formula, case, theory, density of states within about 0.4 eV of the Fermi energy [states/eV per atom], E(ε) − E(0) [meV/atom], σ_shear [GPa]
güggenite (MgCu2O3), sheared by +2.25% between the [001] and [010] axes, DFT-r2SCAN, 0.350, 0.610, 0.868